HISS run on Gadox (gadolinium oxysulphide), (101̄1) surface, 5.9 Å thin film finished: net moment = 2.80 μB/atom
MS-B86bl run on L12 DyAl₃ finished: net moment = 1.15 μB/atom
r2SCAN+rVV10 run on Rh3Co4 (R-3m), (11-20) surface, 3.9 Å film finished: net moment = 1.66 μB/atom
r2SCAN+rVV10 run on NaBa2RuO6 (Fm-3m), (110) surface, 5.8 Å film finished: net moment = 0.10 μB/atom